Calculations on YCl3 (yttrium chloride) (#12) with r2SCAN+rVV10 yield a mean Bader basin volume (Y) of 13.9 Å³ and a mean Bader basin volume (Cl) of 34.2 Å³.
Calculations on Ga2OsO6 (#136) with HSE06 hybrid DFT yield a computed least direct gap of 1.44 eV, a computed band gap with spin-orbit coupling of 1.19 eV and a computed least direct gap with spin-orbit coupling of 1.57 eV.
With r2SCAN meta-GGA, we obtain for La2IrZnIn (P21/m) a mean Bader basin volume (La) of 24.4 Å³, a mean Bader basin volume (Ir) of 26.8 Å³, a mean Bader basin volume (Zn) of 19.1 Å³ and a mean Bader basin volume (In) of 34.1 Å³.
Calculations on Rb2K2OsO4 (#12) with r2SCAN meta-GGA yield an electrons per atom (filled shells, Rb 4p) of 5.9, a band centre from the valence band top (filled shells, Rb 4p) of -11.62 eV, an electrons per atom (filled shells, K 3p) of 5.9, a band centre from the valence band top (filled shells, K 3p) of -14.34 eV, an electrons per atom (filled shells, Os 5d) of 5.7 and a band centre from the valence band top (filled shells, Os 5d) of -3.62 eV.